When an O vacancy near the interface of ZrO2/SiO2 on Si(001) (second SiO2/ZrO2 interface (3), 2.3 Å into the amorphous SiO2, at a site bonded to 2 Si) is calculated with HSE06 hybrid DFT (remark: one site in one model; one charge is only metastable; not converged with the cell's size; this method missed its lab check; includes rebonding), the mass-weighted displacement ΔQ between charge states +1 and 0 is 23.1 amu^½ Å.